{"formula": "epsilon-Ti2N", "case": "single-crystalline, (100) top surface, I ∥ [001], specularity parameter p = 0 at all surfaces", "xc": "r2SCAN + a Boltzmann size-effect model", "remark": "not checked against measurements; its bulk resistivity comes from a calculation that missed its lab check", "electrical resistivity at T = 295 K for a square cross-section interconnect line with 5 nm width [μΩ cm]": 21.9, "electrical resistivity at T = 295 K for a square cross-section interconnect line with 10 nm width [μΩ cm]": 17.3, "electrical resistivity at T = 295 K for a square cross-section interconnect line with 20 nm width [μΩ cm]": 15.0}
{"formula": "ZrSi2", "sg": "Cmcm", "case": "(011) top surface, current along [100], single crystal with fully diffuse surfaces", "xc": "r2SCAN + a Boltzmann size-effect model", "remark": "not checked against measurements; its bulk resistivity comes from a calculation that missed its lab check", "electrical resistivity at T = 295 K for a square cross-section interconnect line with 5 nm width [μΩ cm]": 57.4, "electrical resistivity at T = 295 K for a square cross-section interconnect line with 10 nm width [μΩ cm]": 36.1, "electrical resistivity at T = 295 K for a square cross-section interconnect line with 20 nm width [μΩ cm]": 24.9}
{"formula": "RuSb", "sg": "Pnma", "case": "monocrystalline with (001) top facet, current flow in the plane of that facet and normal to [010], zero surface specularity", "xc": "r2SCAN + a Boltzmann size-effect model", "remark": "not checked against measurements; its bulk resistivity comes from a calculation that missed its lab check", "electrical resistivity at T = 295 K for a square cross-section interconnect line with 5 nm width [μΩ cm]": 136, "electrical resistivity at T = 295 K for a square cross-section interconnect line with 10 nm width [μΩ cm]": 116, "electrical resistivity at T = 295 K for a square cross-section interconnect line with 20 nm width [μΩ cm]": 106}
{"formula": "L12 HfRh3", "case": "monocrystalline with (001) top facet, current flow in the plane of that facet and normal to [100], zero surface specularity", "xc": "r2SCAN + a Boltzmann size-effect model", "remark": "not checked against measurements; its bulk resistivity comes from a calculation that missed its lab check", "electrical resistivity at T = 295 K for a square cross-section interconnect line with 5 nm width [μΩ cm]": 23.8, "electrical resistivity at T = 295 K for a square cross-section interconnect line with 10 nm width [μΩ cm]": 17.6, "electrical resistivity at T = 295 K for a square cross-section interconnect line with 20 nm width [μΩ cm]": 14.4}
{"formula": "CrB-type ScSi", "case": "monocrystalline with (010) top facet, current flow in the plane of that facet and normal to [001], zero surface specularity", "xc": "r2SCAN + a Boltzmann size-effect model", "remark": "not checked against measurements; its bulk resistivity comes from a calculation that missed its lab check", "electrical resistivity at T = 295 K for a square cross-section interconnect line with 5 nm width [μΩ cm]": 153, "electrical resistivity at T = 295 K for a square cross-section interconnect line with 10 nm width [μΩ cm]": 99.2, "electrical resistivity at T = 295 K for a square cross-section interconnect line with 20 nm width [μΩ cm]": 72.3}
{"formula": "CsCl-type PdIn", "case": "single-crystalline, specularity parameter p = 0, average over crystal orientations", "xc": "r2SCAN with spin–orbit coupling + a Boltzmann size-effect model", "remark": "not checked against measurements; its bulk resistivity comes from a calculation that missed its lab check", "electrical resistivity at T = 295 K for a square cross-section interconnect line with 5 nm width [μΩ cm]": 28.4, "electrical resistivity at T = 295 K for a square cross-section interconnect line with 10 nm width [μΩ cm]": 19.3, "electrical resistivity at T = 295 K for a square cross-section interconnect line with 20 nm width [μΩ cm]": 14.8, "electrical resistivity at T = 295 K for a square cross-section interconnect line with 50 nm width [μΩ cm]": 12.1}
{"formula": "D019 MoRh3", "case": "monocrystalline with (10-10) top facet, current flow in the plane of that facet and normal to [0001], zero surface specularity", "xc": "r2SCAN + a Boltzmann size-effect model", "remark": "not checked against measurements; its bulk resistivity comes from a calculation that missed its lab check", "electrical resistivity at T = 295 K for a square cross-section interconnect line with 5 nm width [μΩ cm]": 38.9, "electrical resistivity at T = 295 K for a square cross-section interconnect line with 10 nm width [μΩ cm]": 29.4, "electrical resistivity at T = 295 K for a square cross-section interconnect line with 20 nm width [μΩ cm]": 24.6}
{"formula": "B2 OsSi", "case": "single-crystalline, specularity parameter p = 0, average over crystal orientations", "xc": "PBEsol + a Boltzmann size-effect model", "remark": "not checked against measurements; its bulk resistivity comes from a calculation that missed its lab check", "electrical resistivity at T = 295 K for a square cross-section interconnect line with 5 nm width [μΩ cm]": 36.3, "electrical resistivity at T = 295 K for a square cross-section interconnect line with 10 nm width [μΩ cm]": 20.6, "electrical resistivity at T = 295 K for a square cross-section interconnect line with 20 nm width [μΩ cm]": 12.5, "electrical resistivity at T = 295 K for a square cross-section interconnect line with 50 nm width [μΩ cm]": 7.52}
{"formula": "CaNi2Si2", "sg": "I4/mmm", "case": "monocrystalline with (101) top facet, current flow in the plane of that facet and normal to [010], zero surface specularity", "xc": "r2SCAN + a Boltzmann size-effect model", "remark": "not checked against measurements; its bulk resistivity comes from a calculation that missed its lab check", "electrical resistivity at T = 295 K for a square cross-section interconnect line with 5 nm width [μΩ cm]": 32.0, "electrical resistivity at T = 295 K for a square cross-section interconnect line with 10 nm width [μΩ cm]": 21.6, "electrical resistivity at T = 295 K for a square cross-section interconnect line with 20 nm width [μΩ cm]": 16.6}
{"formula": "LiIrIn2", "sg": "Fm-3m", "case": "single-crystalline, (111) top surface, I ∥ [10-1], specularity parameter p = 0 at all surfaces", "xc": "r2SCAN + a Boltzmann size-effect model", "remark": "not checked against measurements; its bulk resistivity comes from a calculation that missed its lab check", "electrical resistivity at T = 295 K for a square cross-section interconnect line with 5 nm width [μΩ cm]": 28.7, "electrical resistivity at T = 295 K for a square cross-section interconnect line with 10 nm width [μΩ cm]": 18.7, "electrical resistivity at T = 295 K for a square cross-section interconnect line with 20 nm width [μΩ cm]": 13.7}
{"formula": "LiC6", "sg": "P6/mmm", "case": "(10-11) top surface, current along [-12-10], single crystal with fully diffuse surfaces", "xc": "r2SCAN + a Boltzmann size-effect model", "remark": "not checked against measurements; its bulk resistivity comes from a calculation that missed its lab check", "electrical resistivity at T = 295 K for a square cross-section interconnect line with 5 nm width [μΩ cm]": 16.5, "electrical resistivity at T = 295 K for a square cross-section interconnect line with 10 nm width [μΩ cm]": 9.51, "electrical resistivity at T = 295 K for a square cross-section interconnect line with 20 nm width [μΩ cm]": 5.93}
{"formula": "Zr2Si", "sg": "I4/mcm", "case": "single-crystalline, (110) top surface, I ∥ [001], specularity parameter p = 0 at all surfaces", "xc": "r2SCAN + a Boltzmann size-effect model", "remark": "not checked against measurements; its bulk resistivity comes from a calculation that missed its lab check", "electrical resistivity at T = 295 K for a square cross-section interconnect line with 5 nm width [μΩ cm]": 23.6, "electrical resistivity at T = 295 K for a square cross-section interconnect line with 10 nm width [μΩ cm]": 17.7, "electrical resistivity at T = 295 K for a square cross-section interconnect line with 20 nm width [μΩ cm]": 14.6}